DFT results

Sn₅MgS₆ (P4mm) by rev-vdW-DF2 → formation energy -0.58 eV/atom
SnGeO₂ (Pnma) by rev-vdW-DF2 → formation energy -1.34 eV/atom
Ni₂AgIn₃ (Cmmm) by PBEsol → formation energy -0.14 eV/atom
NbSiC2 (P3m1) by PET-MAD-S 1.6 (machine-learned potential) → formation energy -0.09 eV/atom
InGaSbCl (P3m1) by rev-vdW-DF2 → formation energy -0.27 eV/atom
Ag3Cu3SnBi (Pmm2) by PET-OMat-S (machine-learned potential) → formation energy 0.11 eV/atom
EuNdC₁₂ (Fm-3m) by PBE+U → formation energy 2.02 eV/atom
TaVO₅ (Pmc2₁) by LAK (remark: doubtful: it includes the strain energy of another functional's geometry) → formation energy -2.77 eV/atom
PbGe₂ (P3m1) by r2SCAN → formation energy 0.21 eV/atom
Fe₉PtPd₂ (P4/mmm) by rev-vdW-DF2 (remark: doubtful: it includes the strain energy of another functional's geometry) → formation energy 0.05 eV/atom
MgCdTe₂ (I-42d) by revPBE+D3(BJ) → formation energy -0.52 eV/atom
Cd₃ZnS₃Se (Imm2) by LDA (remark: doubtful: it includes the strain energy of another functional's geometry) → formation energy -0.68 eV/atom
Bi₂O₂Te (I4/mmm) by PW91 (remark: doubtful: it includes the strain energy of another functional's geometry) → formation energy -0.88 eV/atom
Ta₅NbN₆ (Cm) by PET-OMAD-S (machine-learned potential) → formation energy -1.32 eV/atom
CuCo (R-3m) by LDA (remark: doubtful: it includes the strain energy of another functional's geometry) → formation energy 0.16 eV/atom
NbMnCoIn (F-43m) by PBEsol → formation energy 0.00 eV/atom
Ni3S4 (Fd-3m) by PET-OMat-S (machine-learned potential) → formation energy -0.39 eV/atom [expt.: formation enthalpy = -301.2 kJ/mol (298 K)]
Li2TaOF5 (P31) by SevenNet-l3i5+D3(BJ) (machine-learned potential) → formation energy -3.13 eV/atom
AgS₄I (I4₁/a) by WC → formation energy 0.18 eV/atom
Fe₃CoB₄ (Pm) by BLYP (remark: doubtful: it includes the strain energy of another functional's geometry) → formation energy -0.16 eV/atom
Au₂PbSb₂ (Cmcm) by PBE → formation energy 0.16 eV/atom
Ta₃Nb₂VN₆ (Pm) by rVV10 (remark: doubtful: it includes the strain energy of another functional's geometry) → formation energy -1.16 eV/atom
Mg₄GeSiO₈ (P3m1) by AM05 → formation energy -2.51 eV/atom
HfNbO4 (P4/mmm) by SCAN (remark: doubtful: it includes the strain energy of another functional's geometry) → formation energy -3.20 eV/atom